{"formula": "Co at the coincidence interface of Mo(110) with Ti-terminated TiN(111)", "case": "one solute atom per 0.98 nm², matched at 14:13 surface cells, rotated by 0.8°, TiN strained by 0.2% and -2.7%", "xc": "RPBE", "remark": "the same calculation in r2SCAN missed its lab check; an idealized interface, with no sites tried inside the TiN", "effect of solute on work of separation, per solute atom, Rice-Wang (positive = cohesion-enhancing, negative = embrittling), TiN-side fracture surface carrying the solute [eV]": 0.03}
{"formula": "wurtzite GaN with 12.5% Mg and 12.5% Zr on the cation sublattice", "case": "zero stress, single Ga₃₆Mg₆Zr₆N₄₈ SQS, homogeneous polarization switching via the nonpolar h-BN-like phase", "xc": "GGA-PBEsol", "remark": "the same calculation in r2SCAN+rVV10 missed its lab check; real films switch at far lower fields", "intrinsic E_c from the steepest slope of the path (forward) [MV/cm]": 22.9, "E_c,int from the path's maximum slope, backward direction [MV/cm]": 24.0}
{"formula": "CH₃⁻ + O₂ fragmentation channel in DEA to gaseous CH₃OO", "case": "parent molecule: methylperoxyl radical", "xc": "r²SCAN-D4//ωB97X-D3(BJ)", "remark": "not checked against measurements", "reaction threshold energy from thermochemistry at 0 K [eV]": 1.19}
{"formula": "m-Hf₀.₅Zr₀.₅O₂ (100) slab in vacuum (P21/c, 8 cation layers)", "case": "alternately stacked hafnium and zirconium planes, uncoated", "xc": "one-shot HSE06 on r²SCAN+rVV10 orbitals and geometries", "remark": "not checked against measurements", "surface energy γ (mean of both faces) [J/m2]": 1.72, "energy with respect to the bulk monoclinic (P21/c) phase [meV per cation]": 367.7}
{"formula": "a-SiO₂", "case": "one NH3 molecule, most stable site in a single supercell, center 2.48 Å from the nearest unperturbed host atom, shortest guest–host distance d(N–Si) = 2.03 Å", "xc": "PBE0-D3(BJ) on r²SCAN+rVV10 geometries", "remark": "not checked against measurements; a learned potential made the glass", "solution energy E_sol (gas-phase reference, negative = bound) [eV]": -0.72}
{"formula": "lanthanum-doped HfO₂, monoclinic P21/c polymorph, 12.5% cation-site substitution, 3.12% of O sites vacant as compensation", "case": "polar-phase (001) in-plane lattice, ε_∥ = 0%, this phase in its lowest-energy epitaxial orientation, single quasirandom Hf₂₈La₄O₆₂ supercell", "xc": "r²SCAN+rVV10", "unit-cell volume per cation site [Å^3]": 35.41, "average biaxial film stress σ_f (compressive negative) [GPa]": -1.3}
{"formula": "gaseous Si(O)Me2", "case": "name: dimethyloxosilicon", "xc": "ωB97M-V//ωB97X-D3(BJ)", "O(2p) character of the hole left by vertical ionisation [%]": 78, "C(2p) character of the hole left by vertical ionisation [%]": 15, "RMS radius of the orbital vacated by vertical ionization [Å]": 1.4}
{"formula": "gas-phase reaction Ga(OMe)3 + H2S → Ga(OMe)2(SH) + MeOH", "xc": "r²SCAN-D4//PBE0-D3(BJ)", "remark": "not checked against measurements", "heat of reaction at 298 K (ΔH, negative if exothermic) [kJ/mol]": -38.8}
{"formula": "reaction of Si(CH₃)₃(OSiH₃) with H₂O in water to give Si(OH)(CH₃)₃ and SiH₃(OH)", "case": "1 M undissociated species in pure water, implicit solvent only", "xc": "LC-ωPBE-D3(BJ)/SMD//B3LYP-D4", "remark": "checked against only a few measurements", "reaction Gibbs energy Δ_rG at 25 °C [kJ/mol]": 10.3}
{"formula": "AlN(10-10), with one NH2 on each top Al and one H on each top N, after adsorbing 6.5 HF per nm²", "case": "reaction HF(g) → HF(surface, split or whole), surface unit cell of 0.93 nm²", "xc": "rev-vdW-DF2//r²SCAN+rVV10", "remark": "not checked against measurements", "mean differential reaction energy over the range from zero to this coverage [eV]": -1.62, "mean energy of reaction for raising the coverage from 4.3 per nm² to this value [eV]": -1.62}
{"formula": "amorphous 1:1:4 indium-gallium-zinc oxide", "case": "O atom (bonded to 2 In and 2 Zn at 1.99 to 2.17 Å), pristine, quenched model 4", "xc": "r²SCAN with semicore states", "remark": "such values missed their lab check; a learned potential made the glass", "C_Q (e²qQ/h) of ¹⁷O [MHz]": 2.36}
{"formula": "one Co atom on free-standing monolayer 1H-MoTe2 with one Mo vacancy", "xc": "HSE06+rVV10 on r²SCAN+rVV10 geometries", "remark": "the same calculation in r2SCAN+rVV10 missed its lab check", "E_sheet + E_free atom − E_sheet+atom at the most stable site [eV]": 5.69, "relative energy of the deepest site (zero: adatom on pristine sheet) [eV]": -4.45}
{"formula": "clean monoclinic WO₃(001)", "case": "ordered monolayer of the thiol C10H5F17S (R-SH → RS* + H*, R = 1H,1H,2H,2H-perfluorodecyl, H* on a surface anion), molecular coverage 3.69 nm⁻², 2 per periodic cell", "xc": "rev-vdW-DF2", "remark": "protons moved, so the layer isn't quite the equation's product", "number of gauche defects in the tails [per cell]": 0, "average number of molecule–surface bonds [per molecule]": 1, "mean bond length between adsorbate S and surface W [Å]": 2.83}
{"formula": "underdense amorphous InGaZnO₄ of density 5.53 g/cm³", "case": "Zn atom (bonded to 4 O; 3.61 Å from the defect) at an O vacancy (charge +2; the missing O was bonded to 2 In and 1 Ga; nearest metals In at 2.1 Å, In at 2.5 Å, Ga at 2.6 Å, Ga at 3.2 Å and Zn at 3.6 Å)", "xc": "LAK on r²SCAN geometries", "remark": "such values missed their lab check; a learned potential made the glass; includes a lasting rearrangement of the glass", "electric quadrupole interaction constant C_Q(⁶⁷Zn) [MHz]": -12.8}
{"formula": "the aqueous equilibrium [Ce(H2O)8]³⁺ + NO3⁻ ⇌ [Ce(NO3)(H2O)7]²⁺ + H2O", "case": "ligand, in any protonation state: nitrate", "xc": "r²SCAN-D4/SMD//B3LYP-D4 with 12 explicit outer waters", "remark": "the same calculation in ωB97M-V/SMD missed its lab check; the method's mean absolute error on like measurements is 1.9 log units; Ce's f orbital was held fixed, which can move it by several kJ/mol", "log10 of the complex formation constant at 25 °C": 0.1}
{"formula": "amorphous 5:1:6 indium-gallium-zinc oxide", "case": "Zn atom (bonded to 4 O; to 5 O without the defect; 2.61 Å from the defect) at an O vacancy (charge 0; the missing O was bonded to 2 In and 2 Zn; nearest metals In at 1.4 Å, Zn at 2.2 Å, Zn at 2.6 Å, Zn at 2.6 Å and In at 2.7 Å)", "xc": "r²SCAN", "remark": "not checked against measurements; a learned potential made the glass; with the core hole its sign may differ", "initial-state contribution to the Zn 1s binding energy shift from the average over Zn atoms in the defect-free film [eV]": 0.37, "initial-state Zn 1s core-level binding energy shift relative to the same atom in the defect-free structure [eV]": 0.27}
{"formula": "amorphous 1:3:6 indium-gallium-zinc oxide", "case": "O atom (neighbours Zn at 1.88 Å (which has 5 O), Ga at 1.89 Å (4 O), Zn at 1.92 Å (4 O); 2.42 Å from the defect) at interstitial H (charge -1; as H on metal; nearest metals Ga at 1.6 Å, Zn at 1.9 Å, Ga at 2.5 Å, Zn at 3.2 Å and Zn at 3.5 Å)", "xc": "LAK on r²SCAN geometries", "remark": "such values missed their lab check; a learned potential made the glass; usually not the lowest form at this charge", "C_Q (e²qQ/h) of ¹⁷O [MHz]": 3.25, "asymmetry parameter of the nuclear quadrupole interaction": 0.07}
{"formula": "amorphous 2:1:1 indium-gallium-zinc oxide", "case": "O atom (neighbours Ga at 1.85 Å (which has 4 O), Zn at 1.99 Å (4 O), In at 2.07 Å (4 O); 2.1 Å from the defect) at an O vacancy (charge +2; the missing O was bonded to 2 In and 1 Zn; nearest metals In at 2.5 Å, In at 2.5 Å, Zn at 2.6 Å, Ga at 2.7 Å and Ga at 3.4 Å)", "xc": "LAK on r²SCAN geometries", "remark": "such values missed their lab check; a learned potential made the glass", "C_Q (e²qQ/h) of ¹⁷O [MHz]": 4.58, "asymmetry parameter of the nuclear quadrupole interaction": 0.32}
{"formula": "Cu2O(100) with 5.6 bridging OH per nm² (a model of copper's native oxide)", "case": "reaction Ti(NMe2)4 → Ti(NMe2)3* + NMe2* (with further changes of bonds; Ti(NMe2)4 = tetrakis(dimethylamido)titanium), 1.43 nm² cell", "xc": "rev-vdW-DF2//r²SCAN+rVV10", "remark": "r2SCAN+rVV10 missed its lab check on barriers", "activation energy from the adsorbed state [eV]": 0.79, "energy of the transition state with respect to the separated reactants [eV]": -0.10}
{"formula": "sinoite (Si₂ON₂)", "case": "Ce atom occupying a Si lattice site", "xc": "r²SCAN", "remark": "this charge state isn't settled", "QTAIM charge of the Ce atom with the defect in the -2 charge state [e]": 1.82}
{"formula": "adsorbate-free Rh (111) facet", "case": "surface Rh atom (bonded to 9 Rh, and to C of the adsorbate; 0.2 Å above the adsorbate-free surface's top heavy atom) beside intact adsorbed acetylacetone (enol), coverage = 1.01/nm2", "xc": "r²SCAN+rVV10", "shortest Rh–Rh bond length [Å]": 2.66, "Rh-Rh bond length (max) [Å]": 2.79, "rhodium–carbon bond distance to the adsorbate [Å]": 2.16}
{"formula": "hydroxylated m-ZrO₂(1̄11) surface (4.5 bridging OH/nm²)", "case": "MoO2Cl2 adsorbed on a full inhibitor layer of acetic acid (bound by AcOH + OH* → C2H3O2* + H2O; 4.5 per nm²), less one molecule per cell,, surface cell area 1.33 nm², p = 10 Pa", "xc": "transition-state theory on rev-vdW-DF2//r²SCAN+rVV10", "remark": "not checked against measurements; with estimated vibrations", "log10 of the equilibrium fractional coverage by the intact molecule at 400 °C, ignoring reactions": -2.3}
{"formula": "O-site vacancy in amorphous quaternary In–Ga–Zn–O, In:Ga:Zn = 4:2:3", "case": "168-atom supercell, sample 6, E_F at the CBM, referenced to ½O₂", "xc": "HSE", "remark": "a learned potential made the glass; not checked against measurements; corrected for the glass's own relaxation", "min. E_f over sites (charge state +2) [eV]": 1.95}
{"formula": "LuSi", "sg": "No. 63", "case": "exactly stoichiometric", "xc": "r²SCAN + transition-state theory with r²SCAN vibrations", "remark": "this method missed its lab check on diffusion in compounds; a lower path may exist", "local Arrhenius slope at 300 °C, as an activation energy, of the net-transport (not tracer) diffusivity of Si in the b direction [eV]": 4.90, "log10 of the mass-transport (non-tracer) diffusion coefficient of Si along the b axis in cm²/s at 100 °C": -65.5, "log10 of the mass-transport (non-tracer) diffusion coefficient of Si along the b axis in cm²/s at 300 °C": -42.4, "log10 of the mass-transport (non-tracer) diffusion coefficient of Si along the b axis in cm²/s at 400 °C": -36.0, "pre-exponential factor of the net-transport (non-tracer) diffusion coefficient of Si along the b axis [cm²/s]": 5, "activation volume ΔV* of the net-transport diffusion coefficient of Si along b (not the tracer coefficient) [atomic volumes]": 0.42}
{"formula": "aqueous conversion of [Mg(C6H4O2)(H2O)4] (octahedral, singlet, ligand bound by 2 phenolic O) to [Mg(C6H5O2)(OH)(H2O)3] (octahedral, singlet, ligand bound by 1 phenolic O and 1 phenolic OH, protonated at coordinated phenolic O)", "case": "balanced by liquid water; ligand, in any protonation state: catecholate", "xc": "r²SCAN-D4/SMD//B3LYP-D4 with no outer waters", "remark": "not checked against measurements", "ΔG° at 25 °C [kJ/mol]": 27.8}
{"formula": "COOH* dissociation to CO₂* + H* over the Ru/Si-terminated CsCl-type RuSi(110) slab", "xc": "RPBE//rev-vdW-DF2", "remark": "not checked against measurements", "reaction energy at infinite separation of the adsorbed species [eV]": -0.26}
{"formula": "amorphous 2:1:2 indium-gallium-zinc oxide", "case": "O atom (bonded to 3 In and 1 Zn; 3.65 Å from the defect) at interstitial H (charge -1; as H on metal; nearest metals Zn at 1.7 Å, In at 1.8 Å, In at 2.4 Å, In at 3.1 Å and Zn at 3.6 Å)", "xc": "HSE06 on r²SCAN geometries", "remark": "such values missed their lab check; a learned potential made the glass; usually not the lowest form at this charge", "C_Q (e²qQ/h) of ¹⁷O [MHz]": 1.17}
{"formula": "Cu₄MgY", "sg": "No. 216", "case": "crystal structure from r2SCAN", "xc": "LAK + Boltzmann transport with a constant mean free path", "remark": "the same calculation in r2SCAN missed its lab check", "ordinary R_H (295 K, B → 0) [×10⁻¹⁰ m³/C]": -0.544}
{"formula": "wet-etch step in which aqueous HF₂⁻ breaks the Ge-Si bond of the SiGe cluster model GeH₂(SiH₃)-SiH₃", "case": "3 extra explicit H2O, [etchant] = 1 M, direct route, no adduct", "xc": "LC-ωPBE-D3(BJ)/SMD//B3LYP-D4", "remark": "this method missed its lab check; the change with temperature is unreliable; ωB97M-V's barriers for Ge and SiGe are far above those from measured etch rates", "log10 of the per-bond transition state theory rate in s⁻¹ at 80 °C in 1 M etchant": -14.0}
{"formula": "capture of a free electron by vapor-phase CoF₂(OH) with dissociation to CoF₂⁻ + OH", "xc": "ωB97M-V//ωB97X-D3(BJ)", "remark": "not checked against measurements", "reaction threshold energy from thermochemistry at 0 K [eV]": 0.06}
{"formula": "gaseous AlCl3(thf)", "case": "name: trichloro(tetrahydrofuran)aluminium", "xc": "binary-encounter-Bethe (BEB) theory on Hartree-Fock orbitals with an ωB97M-V threshold", "remark": "not checked against measurements", "k_iz (Maxwellian, T_e = 2 eV) [m³/s]": 3.1e-16, "k_iz (Maxwellian, T_e = 3 eV) [m³/s]": 3.2e-15, "k_iz (Maxwellian, T_e = 5 eV) [m³/s]": 2.4e-14, "k_iz (Maxwellian, T_e = 10 eV) [m³/s]": 1.4e-13}
{"formula": "a-InZnO (In:Zn = 2:1)", "case": "In atom (neighbours O at 2.12, 2.18, 2.23, 2.28 and 2.30 Å; H at 1.91 Å; nearest metal In at 3.15 Å; 1.91 Å from the defect) at interstitial H (charge -1; as H on metal; nearest metals In at 1.9 Å, In at 1.9 Å, In at 3.0 Å, In at 3.1 Å and In at 3.4 Å)", "xc": "LAK on r²SCAN geometries", "remark": "such values missed their lab check, which had only other elements; a learned potential made the glass; the structure isn't a minimum in HSE06; usually not the lowest form at this charge", "¹¹⁵In NMR quadrupolar coupling parameter C_Q [MHz]": -228, "asymmetry parameter of the nuclear quadrupole interaction": 0.23}